Simulation summary

Crystal; Space group; System; Method; Result
2H-MoS2; P63/mmc; interstitial B; r2SCAN+rVV10; "nearest-neighbour B–S distance, charge state +3 1.97 Å; nearest-neighbour B–S distance, charge state +2 1.92 Å; nearest-neighbour B–S distance, charge state -1 1.71 Å; nearest-neighbour B–S distance, charge state -2 1.72 Å"
Ge4Se3S; P-1; interstitial B, an ordered alloy; DD-RSH-CAM; "nearest-neighbour B–S distance, charge state +3 1.89 Å; nearest-neighbour B–S distance, charge state +1 1.90 Å; nearest-neighbour B–S distance, charge state -2 1.81 Å; nearest-neighbour B–S distance, charge state -3 1.83 Å"
wurtzite CdS; -; Bᵢ defect; HSE06; "nearest-neighbour B–S distance, charge state +3 1.83 Å; nearest-neighbour B–S distance, charge state +1 1.66 Å; nearest-neighbour B–S distance, charge state 0 1.72 Å"